First-principles data

We ran DFT (LDA) on intermetallic Cu3Zn2Al (Cmmm, no. 65) and found that its average DOS within approximately ±0.2 eV of the Fermi level is 0.201 states/eV per atom.
When ordered Si0.5Sn0.5 (P-6m2, no. 187) (at p = 2 GPa) is calculated with PET-OMAD-S (machine-learned potential) (remark: without LO-TO splitting), the maximum zone-center phonon frequency (no LO-TO splitting) is 442 1/cm.
When Mg6ZnO7 (I4/mmm) is calculated with WC, the calculated smallest direct gap is 3.775 eV.
We ran MGGAC on TiCrC2 (titanium chromium carbide) (R3m, no. 160) (in the unit cell of TiMoC2) and found that its calculated Eg is 0.00 eV.
We ran PBEsol+DMFT on BaMnGe (P4/nmm) (at 4 GPa) and found that its largest paramagnetic-state d-shell local moment at long times is 2.667 μB and its maximum instantaneous local moment of a d shell is 3.060 μB.
We ran r2SCAN+D3(BJ) on LaLuO3 (lanthanum lutetium oxide) (P-6m2, no. 187) and found that its electron band mass is 0.53 mₑ.
When HfAlC2 (hafnium aluminum carbide) (P4/mmm, no. 123) (uniaxial strain ε = -2.4% along [001]) is calculated with DFT-HSE06, the lowest Γ-point phonon frequency excluding acoustic modes (imaginary reported as negative) is 196.9 1/cm.
We ran SevenNet-l3i5 (machine-learned potential) on intermetallic LiZrPdIn (F-43m, no. 216) (remark: without LO-TO splitting) and found that its maximum zone-center phonon frequency (no LO-TO splitting) is 309 1/cm.